First-principles data

r2SCAN+rVV10 predicts that Lu2Te3 in R-3m has a magnetic moment of 0.00 μB/atom.
DFT-r2SCAN predicts that CoLi8O6 in P63cm has a magnetic moment of 0.33 μB/atom.
DFT-r2SCAN predicts that LuVGe in P4/nmm (remark: the magnetic order is undecided) has a magnetic moment of 0.21 μB/atom.
DFT-r2SCAN gives CoFe2Se4 in Cmcm a magnetic moment of 0.00 μB/atom.